DFT results

hybrid DFT (HSE06) gives a F-for-C substitution paired with a vanadium-for-Si substitution in 4H-SiC (4H polytype, charge +3, spin 1/2, on the quasi-cubic site of C and the quasi-cubic site of Si, about C1 symmetry, nucleus: Si with 4 C at 1.85 to 1.94 Å and 1 V at 2.62 Å, 2.62 Å from the atom with the most spin) an integrated spin magnetization in the atom's Voronoi volume of 0.015 electrons, an atomic s spin population ρ_s (PAW sphere) of 0.003 electrons, a p-projected spin magnetization within the atom's PAW sphere of -0.001 electrons and a d-projected spin magnetization within the atom's PAW sphere of 0.007 electrons. hybrid DFT (HSE06) predicts that the Ti-vacancy pair (Ti_{Hf}–V_{O}) in ferroelectric orthorhombic HfO2 (charge +1, spin 1/2, on the O site with 4 Hf at a mean 2.18 Å, about C1 symmetry, nucleus: Hf with 7 O at 2.09 to 2.24 Å, 3.69 Å from the atom with the most spin) (remark: the electron may be partly the host's own) has an integrated spin magnetization in the atom's Voronoi volume of 0.003 electrons and a d-projected spin magnetization within the atom's PAW sphere of 0.003 electrons.